Calculated properties

Compound  Space group  Case  Theory  E_ads of COOH (r2SCAN) [eV]  E_ads of HCOO (r2SCAN) [eV]  E_ads(COOH) − E_ads(HCOO) (r2SCAN) [eV]
Ni2MgNd2(001) surface  P4/mbm  slab: large  r2SCAN  -2.88  -4.21  1.326